DFT results

isolated neutral Mg–Pd diatomic system, lowest electronic state found
functional: scalar-relativistic r2SCAN
highest occupied orbital energy (1.8 Å apart): -4.97 eV
highest occupied orbital energy (2 Å apart): -4.68 eV
highest occupied orbital energy (2.2 Å apart): -4.48 eV

the aqueous cleavage of the Si-F bond of Si(OH)F2-F by OH⁻, 3 further explicit waters, etchant at 1 mol/L, associative path
functional: LC-ωPBE-D3(BJ)/SMD//B3LYP-D4
remark: this method missed its lab check; the change with temperature is unreliable
log10 of the Eyring rate per bond in s⁻¹ (80 °C, 1 mol/L of etchant): 5.7

gaseous SnMe3(Me-amd)⁺, doublet, cation of: (N,N'-dimethylacetamidinato)trimethyltin
functional: ωB97X-D3(BJ)
zero-point energy: 6.529 eV

NiAs-type IrSb, r2SCAN structure
functional: HSE06
remark: the lattice has imaginary phonons at 295 K in one or more functionals
product ρλ of resistivity and mean free path (constant mean free path, along a): 9.93 ×10⁻¹⁶ Ω m²
product ρλ of resistivity and mean free path (constant mean free path, along c): 10.7 ×10⁻¹⁶ Ω m²
product ρλ of resistivity and mean free path (constant mean free path, from the conductivity's mean over directions): 10.2 ×10⁻¹⁶ Ω m²

the asymmetric 40.5° grain boundary (5 -14 3)/(-5 -13 6) (Σ23) in fcc Rh
functional: RPBE
remark: not checked against measurements
grain boundary energy: 1.52 J/m²

BuPO3H2 adsorbed on dried amorphous SiO2, with strained, exposed Si and 1.4 free OH per nm², coverage 0.69 per nm², intact
functional: r2SCAN+rVV10
remark: this method missed its lab check; one small patch, and a learned potential made the glass; the surface is metastable, as it has a lower form; at best metastable, as a reacted form is lower in r2SCAN+rVV10
adsorption energy (negative if bound): -2.48 eV

gas-phase reaction Si(CF3)(NMe2)3 → Si(NMe2)3 + CF3
functional: r2SCAN-D4//PBE0-D3(BJ)
bond dissociation enthalpy at 298 K: 353.6 kJ/mol

bare Mo(110) slab, bis(ethylcyclopentadienyl)ruthenium adsorbed on a full inhibitor layer of aniline (bound by aniline → C6H6N* + ½ H2; 2.6 per nm²), less one molecule per cell,, 1.54 nm² cell
functional: r2SCAN+rVV10
remark: not checked against measurements
molecular adsorption energy (negative if bound): -1.02 eV

amorphous InGaZnO<sub>4</sub> generated with a cooling rate of 3 K/ps, O atom (neighbours Ga at 1.95 Å (which has 4 O), Ga at 2.00 Å (4 O), In at 2.07 Å (4 O), Zn at 2.11 Å (5 O); 2.44 Å from the defect) at an O vacancy (charge +2; the missing O was bonded to 2 In, 1 Ga and 1 Zn; nearest metals Zn at 2.0 Å, In at 2.4 Å, Ga at 2.6 Å, In at 2.8 Å and Zn at 3.2 Å)
functional: r2SCAN
remark: such values missed their lab check; a learned potential made the glass
quadrupole coupling C_Q of ¹⁷O: -3.05 MHz
field-gradient asymmetry η: 0.65

gas-phase ligand exchange ScCp3 + Al(CH3)3 → Sc(CH3)Cp2 + Al(CH3)2Cp
functional: transition-state theory with Eckart tunneling on ωB97M-V//ωB97X-D3(BJ)
remark: not checked against measurements; overstated, as the saddle lies below the reactants
log10 of the reaction probability per collision (100 °C, high-pressure limit): -5.3
log10 of the reaction probability per collision (200 °C, high-pressure limit): -5.1
log10 of the reaction probability per collision (300 °C, high-pressure limit): -5.1
log10 of the reaction probability per collision (400 °C, high-pressure limit): -5.1

the reaction AlH(CH3)I* → Al(CH3)I* + H* on Al-terminated γ-TiAl(110)
functional: r2SCAN+rVV10//rev-vdW-DF2
remark: this method puts whole depositions too far uphill; the slab's lower magnetic state isn't used
reaction energy (each species adsorbed separately): -0.54 eV

4H-silicon carbide, (C<sub>i</sub>–H<sub>i</sub>) defect complex, 4H polytype, charge +1, Cs symmetry, local vibrational mode: the 4th highest of 6, a bend or wag of H across its bond to C
functional: r2SCAN
share of the mode's kinetic energy (on the defect's H): 0.95
share of the mode's kinetic energy (on the defect's C): 0.02
angle of the motion from the c axis (for the defect's H): 90 degrees

CHCHCCH* → CHCCH* + CH* on the Si-terminated (10-11) surface of hexagonal MoSi<sub>2</sub>
functional: harmonic transition-state theory on RPBE//rev-vdW-DF2
log10 of the forward rate constant in s⁻¹ (200 °C): -1.4
log10 of the forward rate constant in s⁻¹ (300 °C): 1.2
log10 of the forward rate constant in s⁻¹ (400 °C): 3.0
log10 of the backward rate constant in s⁻¹ (300 °C, per site at unit coverages): 0.9

reaction CH<sub>2</sub>FO(g) → CH<sub>2</sub>F(g) + O(g), parent molecule: fluoromethoxy radical
functional: PBE0-D3(BJ)//ωB97X-D3(BJ)
remark: not checked against measurements
bond dissociation energy at 0 K: 4.42 eV

monoclinic InAl<sub>7</sub>N<sub>8</sub> in Cm, Ta<sub>Al</sub> defect, an ordered alloy, on the 4b site with 4 N neighbours at a mean 1.90 Å
functional: r2SCAN
remark: the spin is unsure
unpaired electrons (charge +2): 0.0
unpaired electrons (charge +1): 1
unpaired electrons (charge 0): 2
local moment on the Ta atom (charge +1, in its PAW sphere): 0.55 μB
local moment on the Ta atom (charge 0, in its PAW sphere): 1.12 μB

gaseous ZrCp(NMe2)2, name: (cyclopentadienyl)bis(dimethylamido)zirconium
functional: binary-encounter-Bethe (BEB) theory on Hartree-Fock orbitals with an ωB97M-V threshold
remark: not checked against measurements; Hartree-Fock's electronic state may differ from DFT's
electron-impact ionization rate coefficient (Maxwellian electrons, kT = 2 eV): 2.5e-15 m³/s
electron-impact ionization rate coefficient (Maxwellian electrons, kT = 3 eV): 1.2e-14 m³/s
electron-impact ionization rate coefficient (Maxwellian electrons, kT = 5 eV): 5.4e-14 m³/s
electron-impact ionization rate coefficient (Maxwellian electrons, kT = 10 eV): 2.4e-13 m³/s

clean GaP(001)-2×4 with mixed dimers, reaction In(CH3)3(g) → In(CH3)2* + CH3* (dissociative adsorption; In(CH3)2 goes to the P atom and CH3 to the Ga atom) at the two atoms of one dimer (bare Ga and bare P), 2.36 nm² cell
functional: rev-vdW-DF2//r2SCAN+rVV10
remark: not checked against measurements
reaction energy (from the separated reactants to the product): -1.41 eV

gas-phase reaction GeF4(CO) → GeF4 + CO
functional: CCSD(T)//PBE0-D3(BJ)
remark: not checked against measurements; a ligand is only loosely held
bond dissociation enthalpy at 298 K: 4.9 kJ/mol

bare Mo(110) vs. hydroxylated m-ZrO<sub>2</sub>(-111), σ(μ-OH) = 4.5 nm⁻², initial uptake of MoO2Cl2 with no inhibitor, precursor at 10 Pa
functional: transition-state theory on optB88-vdW//r2SCAN+rVV10 (no better than guessing on published processes)
remark: r2SCAN+rVV10 missed its lab check on sticking probabilities; first steps on ideal surfaces, not a film's selectivity; this approach missed its lab check on selectivity; uptake on Mo(110) may be too high; uptake on ZrO2 may be too high
log10 of the uptake rate on Mo(110) over that on ZrO2 (250 °C): 0.0
log10 of the uptake rate on Mo(110) over that on ZrO2 (400 °C): 0.0
log10 of the uptake rate on Mo(110) over that on ZrO2 (550 °C): 0.0

unpassivated Ir(111) surface, reaction MoO2Cl2 → MoO2Cl* + Cl* (dissociative adsorption), 1.02 nm² cell
functional: r2SCAN+rVV10
remark: the saddle covers only a later part of the step
Bader charge of the reacting Ir atom at the transition state: -0.03 e
Bader charge of the reacting Mo atom at the transition state: 2.06 e
Bader charge of the reacting Cl atom at the transition state: -0.42 e

Ta adatom on freestanding h-BN monolayer with one missing hexagonal ring (six atoms), where it lands
functional: r2SCAN+rVV10
remark: this method missed its lab check
distance from the sheet's mid-plane: 0.00 Å

hydroxylated α-Al<sub>2</sub>O<sub>3</sub>(0001) surface with 15.3 bridging OH groups per nm², Al atom (bonded to 3 O and Al of the surface) of the adsorbed product of the step O-H* + (O)2AlCl* → (O)3Al* + HCl (earlier: AlCl3 monomer binds at O-H and loses Cl as HCl, then the grafted group loses Cl as HCl to another O-H), coverage 0.73 per nm²
functional: HSE06 ΔSCF on r2SCAN+rVV10 geometries
remark: its lab check passed, but had no case like this; the product may have lower forms
core-level Al 2p3/2 binding-energy shift (relative to the substrate's own line): -0.05 eV

LaZn2Al2 in I4/mmm, r2SCAN structure
functional: r2SCAN+SOC + Boltzmann transport with a constant mean free path
remark: the same calculation in r2SCAN missed its lab check
apparent carrier density from the size of the mean Hall coefficient at 295 K: 1.15 ×10²² cm⁻³
Hall mobility at 295 K per nm of mean free path: 3.15 cm²/(V s)

gaseous Ta(SH)2⁺, singlet, rearranged, cation of: bis(sulfanyl)tantalum
functional: ωB97X-D3(BJ)
shortest Ta-S distance: 2.075 Å

gaseous Sb(iPr)Cl2, name: dichloro(isopropyl)antimony
functional: binary-encounter-Bethe (BEB) theory on Hartree-Fock orbitals with an ωB97M-V threshold
remark: not checked against measurements
electron-impact ionization rate coefficient (Maxwellian electrons, kT = 2 eV): 4.2e-16 m³/s
electron-impact ionization rate coefficient (Maxwellian electrons, kT = 3 eV): 3.6e-15 m³/s
electron-impact ionization rate coefficient (Maxwellian electrons, kT = 5 eV): 2.4e-14 m³/s
electron-impact ionization rate coefficient (Maxwellian electrons, kT = 10 eV): 1.3e-13 m³/s

germanium-doped R3m InGaZnO<sub>4</sub> with a dopant concentration of 3.1×10²¹ cm⁻³ (25% of the gallium sites), crystal with Ga and Zn in separate layers, periodic array of neutral dopants, at the undoped r2SCAN lattice, no spin-orbit coupling
functional: HSE06 on r2SCAN geometries
remark: this method missed its lab check
calculated change in the band gap (undoped host with as many electrons in jellium): -0.244 eV
rise of the absorption edge (undoped host with as many electrons in jellium): 1.878 eV
optical effective mass (undoped host with as many electrons in jellium): 0.610 m_e
unscreened plasma energy (undoped host with as many electrons in jellium): 2.63 eV

orthorhombic Ca<sub>2</sub>Rh<sub>5</sub>B<sub>4</sub> in Fmmm, r2SCAN structure, axes a < b < c
functional: HSE06 + Boltzmann transport with a constant mean free path
remark: the same calculation in r2SCAN missed its lab check
ordinary weak-field Hall coefficient at 295 K (negative if electron-like) (field along a): 1.44 ×10⁻¹⁰ m³/C
ordinary weak-field Hall coefficient at 295 K (negative if electron-like) (field along b): 7.09 ×10⁻¹⁰ m³/C
ordinary weak-field Hall coefficient at 295 K (negative if electron-like) (field along c): 4.98 ×10⁻¹⁰ m³/C
ordinary weak-field Hall coefficient at 295 K (negative if electron-like) (averaged over directions): 4.50 ×10⁻¹⁰ m³/C

H/Si(110), reaction SiHCl3(g) + H* → SiHCl2* + HCl(g) (exchange with a surface group; the two bonds swap partners) at a surface Si atom, 1.25 nm² cell
functional: transition-state theory on ωB97M-V//r2SCAN+rVV10 with a CCSD(T) cluster correction
remark: not checked against measurements
log10 of the rate of crossing the barrier in s⁻¹ (from the gas at 1 Torr, per free site, 400 °C): -16.9
log10 of the rate of crossing the barrier in s⁻¹ (from the gas at 1 Torr, per free site, 600 °C): -12.5
log10 of the rate of crossing the barrier in s⁻¹ (from the gas at 1 Torr, per free site, 800 °C): -9.7
log10 of the rate of crossing the barrier in s⁻¹ (from the gas at 1 Torr, per free site, 1000 °C): -7.7
log10 of the rate constant of crossing the barrier in s⁻¹ (from the adsorbed state, 400 °C): -8.0
log10 of the rate constant of crossing the barrier in s⁻¹ (from the adsorbed state, 600 °C): -3.2

atomic H on the unpassivated (-111) facet of m-HfO<sub>2</sub>, coverage 0.76 per nm²
functional: ωB97M-V//r2SCAN+rVV10
remark: not checked against measurements
adsorption energy (negative if bound): -1.13 eV
adsorption energy (against half a free H2 molecule): 1.23 eV

unimolecular gas-phase decomposition of CF<sub>3</sub>CF<sub>2</sub>CH<sub>3</sub> to C<sub>2</sub>F<sub>5</sub> + CH<sub>3</sub>, parent molecule: 1,1,1,2,2-pentafluoropropane
functional: PBE0-D3(BJ)//ωB97X-D3(BJ)
remark: not checked against measurements
bond dissociation energy at 0 K: 4.07 eV

the reaction Al(C2H5)3I* → Al(C2H5)2I* + C2H5* on Al-terminated θ-CuAl2(001)
functional: r2SCAN+rVV10//rev-vdW-DF2
remark: this method puts whole depositions too far uphill
reaction energy (each species adsorbed separately): -0.51 eV

interstitial H near the interface of GeO2 on Ge(001), 6.3 Å into the Ge from interface 1, bonded to 2 Ge at charge +1, bonded to 1 Ge at charge -1
functional: HSE06
remark: one site in one model; a metastable level; its depth differs with its charge; this method missed its lab check
transition level above valence band of Ge (0/-1): 0.14 eV
transition level below conduction band of Ge (0/-1): 0.52 eV
transition level above valence band of amorphous GeO2 (0/-1): 3.67 eV
transition level below conduction band of amorphous GeO2 (0/-1): 1.52 eV